Computed values

formula	system	method	remark	result
a-Al2O3 with a surface OH coverage of 7.2 per nm²	WCl5 adsorbed, 1.11 nm² cell	r2SCAN+rVV10	includes a surface proton's move; one patch of a glass that a learned potential made; the adsorbed molecule has a nearly broken bond; the slab has a lower form	shortest distance from the molecule's W to the surface's O 1.79 Å; shortest distance from the molecule's Cl to the surface's Al 2.29 Å; shortest distance from the molecule's Cl to the surface's H 2.10 Å; maximum relative elongation of the molecule's W–Cl bonds on adsorption 24 %; adsorbate net charge from Bader analysis -0.52 e
Si0.5Ge0.5(100)-(2×1), with one H on each dimer atom	etch step (*Ge)2SiF2 + HF(g) → (*Ge)SiF3 + *GeH (HF breaking the Si-Ge back bond; once the site has reacted with 1 HF), at a site where one Si atom starts bonded to F at 1.60, F at 1.60, Ge at 2.37, Ge at 2.37 Å, 1.22 nm² cell	RPBE//r2SCAN+rVV10	r2SCAN+rVV10 missed its lab check on barriers; a lower path may exist; one random arrangement of the alloy	activation barrier relative to the adsorbed state 1.45 eV; ETS − E_separated reactants 1.47 eV; activation barrier in the reverse direction 2.11 eV
gaseous BF(OH)	name: fluoro(hydroxo)boron	binary-encounter-Bethe (BEB) theory on Hartree-Fock orbitals with an ωB97M-V threshold	not checked against measurements	total electron impact ionisation cross-section at 10 eV 0.0572 Å²; total electron impact ionisation cross-section at 12 eV 0.206 Å²; total electron impact ionisation cross-section at 15 eV 0.402 Å²; total electron impact ionisation cross-section at 20 eV 0.918 Å²; total electron impact ionisation cross-section at 30 eV 2.21 Å²; total electron impact ionisation cross-section at 50 eV 3.56 Å²
Ga0.75Sc0.25N:In (2.08 cat%), layered hexagonal structure with the layers fixed flat	stress-free, one quasi-random Ga35Sc12InN48 cell	r2SCAN+rVV10	-	V/N_cation 23.23 Å³; c/a ratio 1.338